Computed values

We ran PBEsol+DMFT on monoclinic VHf2SeS5 in Cm, No. 8 (P = 1 GPa) and found that its largest lasting moment of a d shell in the paramagnet is 1.111 μB, its largest instantaneous moment of a d shell is 1.957 μB and its mass enhancement of the quasiparticles is 2.002.
We ran GGA-PBEsol on trigonal Hf3Ta2WN6 in P3m1, No. 156 and found that its density of states within about 0.4 eV of the Fermi level is 0.323 states/eV per atom.